Computed values

Calculations on the N knock-on in cubic BN (boron nitride) (F-43m) (bonded to 4 B, 184-atom cell at 0 K, kicked about 3° off [-1-1-1], 3° from pointing at a bonded neighbour, on a line that passes 0.1 Å from the B atom 1.6 Å ahead, one trajectory after a recoil of 97.2 eV) with HSE06 on r²SCAN geometries (remark: not checked against measurements) yield an excess potential energy ΔE_pot over the pristine lattice at the trajectory's highest-energy snapshot of 68.42 eV.
With optB88-vdW on rev-vdW-DF2 geometries, we obtain for an ordered monolayer of the phosphonic acid C11H26NO3P (R-PO(OH)2 → RPO3H* + H*, R = 11-aminoundecyl, H* on a surface anion) on wurtzite ZnO, clean (10-10) surface (2.98 molecules per nm², 1 per cell) (remark: this kind of calculation missed its lab check; such changes were mostly too negative) a work function change upon coating (vacuum level shift, no band bending) of -1.37 eV.
With r²SCAN+rVV10, we obtain for antipolar orthorhombic (Pbca) HfO2 with Sr on 3.12% of the cation sites, compensating vacancies on 1.56% of the O sites and uncompensated vacancies on 1.56% of the O sites (stress-free, one quasi-random Hf31SrO62 cell) a mean Bader net atomic charge on strontium of 1.60 e, a mean Bader net atomic charge on hafnium of 2.69 e and a mean Bader net atomic charge on oxygen of -1.37 e.
Calculations on an O atom (neighbours Ga at 1.80 Å (which has 3 O), In at 2.10 Å (6 O), In at 2.24 Å (7 O); 2.86 Å from the defect) at an O vacancy with one H 2.4 Å away (charge 0; as H on metal; the missing O was bonded to 2 In and 1 Ga; the metals nearest to the vacant site are Ga at 1.7 Å, In at 2.0 Å, In at 2.6 Å, In at 3.1 Å and Ga at 3.5 Å) in amorphous indium gallium oxide with an atomic In:Ga ratio of 1:2 with HSE06 on r²SCAN geometries (remark: a learned potential made the glass; this form is never the stable one in HSE06) yield a s-projected atomic spin population (PAW sphere) of 0.006 electrons and an atomic p spin population (PAW sphere) of 0.049 electrons.
With PBEsol ΔSCF on r²SCAN+rVV10 geometries, we obtain for a Ti atom (bonded to 4 Br, and to Co and 3 Si of the surface) of intact adsorbed TiBr4 on pristine CoSi2(111) terminated by a complete Si–Co–Si triple layer (coverage 0.91 per nm²) (remark: its lab check passed, but had no case like this; partly dissociated, with a bond stretched by over 18%; its calibration, in a metal, may not carry over; at best metastable, as a reacted form is lower; less sure for a transition metal in a compound) an EB(Ti 2p3/2) (EF = 0, calibrated to one experimental line) of 454.98 eV.
With r²SCAN+rVV10, we obtain for a free-standing (001) film of 6 cation layers cut from monoclinic (P21/c) Hf0.5Zr0.5O2 (Hf and Zr in alternate planes, 2×1 cell, bare, doped with 1 La for Hf and 1 interstitial H per 53 Å² cell, dopants in the middle layers) (remark: not checked against measurements) a dopant-induced mean bond-vector change of cation layer 1 (layers counted from the face with the higher vacuum level prior to doping) of 0.13 Å, a dopant-induced mean bond-vector change of cation layer 2 (layers counted from the face with the higher vacuum level prior to doping) of 0.28 Å, a dopant-induced mean bond-vector change of cation layer 3 (layers counted from the face with the higher vacuum level prior to doping) of 0.29 Å, a dopant-induced mean bond-vector change of cation layer 4 (layers counted from the face with the higher vacuum level prior to doping) of 0.14 Å, a dopant-induced mean bond-vector change of cation layer 5 (layers counted from the face with the higher vacuum level prior to doping) of 0.07 Å and a dopant-induced mean bond-vector change of cation layer 6 (layers counted from the face with the higher vacuum level prior to doping) of 0.04 Å.
With rev-vdW-DF2//r²SCAN+rVV10, we obtain for the reaction O-H* + Co(MeCp)2 → O-Co(MeCp)* + MeCpH (first ligand exchange) on α-cristobalite SiO2(101) with 4.9 single silanols per nm² (1.63 nm² cell) (remark: r2SCAN+rVV10 missed its lab check on barriers; a spin crossing wasn't calculated; its electronic state is in doubt) an energetic span of the reaction path, desorption included (largest rise from any state to a later one) of 2.15 eV.
Calculations on the etch step *In + *OH + HF(g) + NH3(g) → *In-F + H2O(g) + NH3(g) (HF turning OH into H2O, with NH3 as the proton's relay) on bixbyite In2O3(111), hydroxylated, bridging OH at 3.4 per nm² (1.78 nm² cell) with HSE06-D3(BJ)//r²SCAN+rVV10 (remark: the saddle covers only a later part of the step) yield a calculated thin-slab band gap including surface states at the transition state of 2.71 eV.
With r²SCAN with HSE06 band edges, we obtain for Rh at the Ti position in rhombohedral Pb2ZrTiO6 (PZT 50/50) (R3m) a zero-phonon transition energy for electron capture by the q = 0 defect of 2.62 eV, a relaxation energy for electron capture in charge state 0 of 0.60 eV, a ⟨ħω⟩ (e⁻ capture, initial q = 0) of 72 meV, a lower limit on the Huang–Rhys factor for electron capture by a center of charge 0 of 8.3, a classical electron capture barrier ΔEb (initial charge 0) of 1.72 eV and a spectral width of the emission at T = 300 K (e⁻ capture, initial q = 0) of 0.52 eV.
Calculations on a Si atom (bonded to 1 Cl at 2.06 Å and 3 Si at 2.34 to 2.39 Å; bonded to the added Cl; 1.4 Å into the Si from the interface) at a Si dangling bond (backed by three Si) with added Cl (charge 0; 0.4 Å into the Si from the interface) in a stack of nitrided Si(001)/SiO2 stack with r²SCAN ΔSCF on HSE06 geometries (remark: atoms' shifts narrowly missed their lab check; one small model of the interface; the frozen core made Si's shifts 12% too large in test molecules) yield a silicon 2p core-electron binding energy relative to its average inside the Si with the defect absent of 0.88 eV.
Calculations on an O atom (bonded to 3 Zn; 3.18 Å from the defect) at an O vacancy with one H 2.4 Å away (charge -1; as H on metal; the missing O was bonded to 1 Ga and 3 Zn; the metals nearest to the vacant site are Zn at 1.6 Å, Ga at 1.8 Å, Zn at 2.0 Å, Zn at 2.5 Å and Zn at 3.5 Å) in amorphous gallium zinc oxide with an atomic Ga:Zn ratio of 1:2 with HSE06 on r²SCAN geometries (remark: such values missed their lab check; a learned potential made the glass; metals trap two of the electrons, and in HSE06 such forms are almost never as stable as charge +1) yield a ¹⁷O quadrupolar coupling constant C_Q of 5.09 MHz.
With PBEsol on r²SCAN geometries, we obtain for Rh on Si's site in NbSi2 (P6222) (remark: not checked against measurements) a solution energy of Rh relative to bulk Rh and bulk Si of 1.30 eV.
Calculations on Hf at the Sb position in stibnite antimony trisulfide (on the 4c site with 5 S neighbours at a mean 2.70 Å, in the growth that favours it most, with chemical potentials relative to the elements of -4.35 eV for Hf and 0 eV for Sb) with r²SCAN+rVV10 with HSE06 band edges (remark: not checked against measurements) yield a formation energy (charge +1, Fermi level at VBM) of -0.28 eV, a formation energy (charge 0, Fermi level at VBM) of 1.23 eV, a formation energy (charge -1, Fermi level at VBM) of 2.58 eV and a formation energy (EF = Eg/2) of 0.63 eV.
With r2SCAN meta-GGA, we obtain for oxygen interstitial close to the amorphous HfO2/amorphous InGaZn4O7 interface (4.0 Å into the amorphous InGaZn4O7 from interface 2, bonded to 1 O at charge +2, bonded to 4 Zn at charge -2) (remark: one site in one model; the glass itself may hold the carrier; the same calculation in HSE06 missed its lab check) an Et − Ev (0/-2), a-InGaZn4O7 of 0.81 eV.
Calculations on the aqueous cleavage of the Si-H bond of SiH(SiH3)(OH)-H (a cluster model of silicon) by water (3 further explicit waters, in pure water, associative path) with DLPNO-CCSD(T)/CBS//B3LYP-D4 plus ωB97M-V/SMD solvation (remark: this method missed its lab check) yield a Gibbs free energy barrier at 25 °C (largest rise from the reactants or any preceding minimum) of 114.7 kJ mol⁻¹ and a log₁₀(k_TST/s⁻¹) per bond (pure H₂O, 25 °C) of -7.3.
Calculations on the band of the Ga-O stretch of OH bonded to Ga (mixed with the bend of OH bonded to two Zn; the lower in wavenumber of 2 such; 2 modes per cell) at the reacting site before the step O-H* + HfCl4 → O-HfCl3* + HCl on InGaZnO4 (amorphous, surface OH: 6.9 nm⁻²) (1.2 nm² cell) with GGA-PBEsol (remark: one small patch, and a learned potential made the glass) yield an average interatomic distance in the bonds that stretch of 1.829 Å.